With TPSS, we obtain for Li<sub>14</sub>P<sub>2</sub>N<sub>6</sub>O<sub>3</sub> (space group P-3) (-1.2% (0001) biaxial strain) (remark: doubtful) a m<sub>e</sub>* of 0.65 m0.